Computed values

ordered AlP₀.₂₅As₀.₂₅Sb₀.₅ (Cm, no. 8), (010) surface plane, film 10.4 angstroms in thickness by r2SCAN -> electron affinity χ 4.39 eV